Calculated properties

Cu (space group Fm-3m), (100) cleavage through a layer of substitutional Cd on Cu sites, Cd coverage 3.92 atoms nm⁻² or 1 per 4 primitive 1×1 cells, no net cell charge, cleavage through a 1.79 Å interlayer gap / PBEsol on rescaled r2SCAN geometries (remark: not checked against measurements) / relaxed work of separation (both faces together): 3.00 J/m²
Mo (space group Im-3m), (100) cleavage through a layer of substitutional Au on Mo sites, Au coverage 2.52 atoms nm⁻² or 1 per 4 primitive 1×1 cells, no net cell charge, cleavage through a 1.58 Å interlayer gap / r²SCAN (remark: not checked against measurements; r2SCAN probably overstates the clean faces' magnetism) / relaxed work of separation (both faces together): 5.69 J/m²